- FeIn3 [P42/mnm]: HSE06 (remark: doubtful: a missing or small moment may come from starting with too little spin, or none) frequency of the lowest Γ-point optical mode (negative values denote imaginary frequencies) 49.10 cm^-1
- In2B2PSbAs2 [Pm, #6]: r²SCAN enthalpy of formation 0.16 eV/atom